DFT results

With PET-OMAD-S (machine-learned potential), we obtain for LaY (#123) (remark: doubtful: the cell and its end members may not have kept one structure) a ΔE_mix vs. Fm-3m La and Fm-3m Y of 67.00 meV atom⁻¹.